When Sc8InS4 [I4/m, tetragonal] is calculated with r2SCAN, the formation energy from the elements is -1.4 eV/atom.
We ran TM on Zn5Pb3Si4 [P-43m, cubic] and found that its formation energy from the elements is 0.4 eV/atom.
We ran r2SCAN on NaLi3PtO4 [Cm, monoclinic] and found that its formation energy from the elements is -1.4 eV/atom.
When LuCuAl [P-62m, hexagonal] is calculated with r2SCAN+SOC (remark: doubtful: it includes the strain energy of another functional's geometry), the formation energy from the elements is -0.5 eV/atom.
When CoInSn [P4/mbm, tetragonal] is calculated with optB88-vdW (remark: doubtful: it includes the strain energy of another functional's geometry), the formation energy from the elements is 0.0 eV/atom.
When SrRuSn3 [I4mm, tetragonal] is calculated with PET-OMat-S (machine-learned potential), the formation energy from the elements is -0.3 eV/atom.
We ran PBEsol on ordered Zr0.5Ti0.5V2N [Imma, orthorhombic] and found that its formation energy from the elements is -1.0 eV/atom.
We ran PET-OMat-S (machine-learned potential) on Ga3Al2N3Sb2 [Cm] and found that its formation energy from the elements is -0.3 eV/atom.
When hexagonal YGaO3 [P6_3cm, hexagonal] is calculated with r2SCAN, the formation energy from the elements is -3.0 eV/atom.
We ran PET-OMat-S (machine-learned potential) on Ag2SiTe3 [Imm2, orthorhombic] and found that its formation energy from the elements is -0.1 eV/atom.
We ran HSE06 on Ag2ZnSiO4 [Pc] and found that its formation energy from the elements is -1.6 eV/atom.
We ran PBEsol on CaGaI3 [C2/m, monoclinic] and found that its formation energy from the elements is -1.2 eV/atom.
When HfZrC [P3m1] is calculated with HSE06 (remark: doubtful: it includes the strain energy of another functional's geometry), the formation energy from the elements is -0.7 eV/atom.
When Ba2Mg2BiAsH2 [P21/m] is calculated with MS-PBEl, the formation energy from the elements is -0.8 eV/atom.
We ran LDA on Ba2CuAu3P8 [C2, monoclinic] (remark: doubtful: it includes the strain energy of another functional's geometry) and found that its formation energy from the elements is -0.4 eV/atom.
We ran LDA on BaAuIn2Ge [I4mm, tetragonal] and found that its formation energy from the elements is -0.6 eV/atom.
When Sc4CBiPb [Cmcm, orthorhombic] is calculated with r2SCAN+rVV10+SOC (remark: doubtful: it includes the strain energy of another functional's geometry), the formation energy from the elements is -0.8 eV/atom.
When InGa2AlP4 [P3m1] is calculated with r2SCAN+SOC (remark: doubtful: it includes the strain energy of another functional's geometry), the formation energy from the elements is -0.5 eV/atom.
When CuAg4Au3Al [Cm, monoclinic] is calculated with PBEsol, the formation energy from the elements is -0.1 eV/atom.
We ran PET-OMat-S (machine-learned potential) on HfTe [P-6m2] and found that its formation energy from the elements is -0.7 eV/atom.
When ordered Zn2S0.5Se0.5Po [I-42m, tetragonal] is calculated with PBEsol, the formation energy from the elements is -0.4 eV/atom.
We ran PBEsol on LaScZn2 [P4/mmm, tetragonal] and found that its formation energy from the elements is -0.3 eV/atom.
We ran LDA on CoPtCu4Al [Pm, monoclinic] (remark: doubtful: it includes the strain energy of another functional's geometry) and found that its formation energy from the elements is -0.1 eV/atom.
We ran PBEsol on TiTa4Mo5 [P4/mmm] and found that its formation energy from the elements is -0.2 eV/atom.
When ordered Mg0.25Zn0.25Hg0.5S0.25Te0.75 [Amm2, orthorhombic] is calculated with HSE06, the formation energy from the elements is -0.5 eV/atom.
We ran rVV10 on BiSb3S2Se4 [Pm, monoclinic] and found that its formation energy from the elements is -0.3 eV/atom.
We ran PET-OMat-S (machine-learned potential) on Hg6As3PCl4 [P1] (remark: doubtful: it includes the strain energy of another functional's geometry) and found that its formation energy from the elements is -0.4 eV/atom.
When Cs2CeBr6 [P-3m1, trigonal] is calculated with SOGGA, the formation energy from the elements is -1.9 eV/atom.
We ran vdW-DF2 on TiCoNi2Al2 [Cmmm, orthorhombic] (remark: doubtful: it includes the strain energy of another functional's geometry) and found that its formation energy from the elements is -0.5 eV/atom.
We ran HSE06+D3(BJ) on TaW2MoSe8 [Cm] (remark: doubtful: it includes the strain energy of another functional's geometry) and found that its formation energy from the elements is -0.7 eV/atom.
We ran HSE06 on NbRu3Ge2 [P4/mmm] (remark: doubtful: it includes the strain energy of another functional's geometry) and found that its formation energy from the elements is -0.4 eV/atom.
When AgAuCuSn [P2_1/m, monoclinic] is calculated with PBEsol, the formation energy from the elements is 0.0 eV/atom.